{"formula": "(010)-oriented wurtz-stannite SnCdLi2S4 surface", "xc": "HSE06, as a correction to r²SCAN+rVV10", "ionization potential from the HSE06 hybrid functional [eV]": 6.72, "electron affinity χ calculated with HSE06 [eV]": 3.63}
{"formula": "β-GeTe", "xc": "HSE06", "theoretical VBM–CBM gap [eV]": 0.42, "experiment": "GeTe (amorphous): optical gap = 0.5 eV (300 K, photon energy where absorption coefficient is 100 cm-1, optical absorption)"}